{"compound": "HfSnS2Se2", "space_group": "Pm", "system": "sheet, 2 layers", "method": "HSE06", "remark": "doubtful: the step to a band edge, which was taken from another method's bands, may not hold here", "electron affinity χ [eV]": 6.3}
{"compound": "NaZnAs", "space_group": "P4/nmm", "system": "neutral Zn_i, simulation box of 24 atoms", "method": "revPBE+D3(BJ)", "calculated E_LUMO − E_HOMO [eV]": 0.000}
{"compound": "(001) CdSb surface", "space_group": "Pbca", "system": "12.7 Å slab", "method": "LDA", "surface formation energy [J/m²]": 0.4}
{"compound": "WC", "space_group": "Cmcm", "system": "(001) surface, 4.5 Å film", "method": "PBEsol", "electron work function [eV]": 4.6, "measured": "WC (P-6m2): work function 3.6 eV (Richardson constant 2.7 A/cm2K2)"}
{"compound": "Na3Cl2I", "space_group": "P-3m1", "system": "Se_I, (0001) biaxial strain ε_∥ = +2.4% (ordered-cell indexing), 1 of 4 sublattice sites", "method": "PW91", "calculated max. energy gap near E_F [eV]": 2.693, "calculated E_LUMO − E_HOMO [eV]": 0.000}
{"compound": "CsRbH2", "space_group": "P4/mmm", "method": "PBE", "calculated band gap [eV]": 2.1}
{"compound": "(100) Pd2GaSb surface", "space_group": "Pmn21", "system": "7.5 Å slab", "method": "PBEsol", "DOS within ~0.2 eV of E_F [states/eV per atom]": 0.428}
{"compound": "ZrPtSe3Te", "space_group": "P3m1", "system": "neutral Se_Pt, relative to the pure elements, supercell of 24 atoms", "method": "PBE+D3(BJ)", "formation energy [eV]": 1.5}